With the study of a defect (r2SCAN+rVV10, against HSE06's band edges), we obtain for interstitial Ni in Bi3Te2S (P-3m1) a defect formation energy at mid-gap under the most favorable growth conditions of 0.53 eV and an interstitial formation energy at mid-gap (elemental reference) of 0.25 eV.

With the study of a defect (r2SCAN+rVV10, against HSE06's band edges), we obtain for As on Se's site in Zn2TeSe (R3m) a defect formation energy at mid-gap under the most favorable growth conditions of -0.05 eV and a ΔH_f of the defect at E_F = E_VBM + E_g/2 on its energetically preferred site, in its most favorable growth limit of -0.05 eV.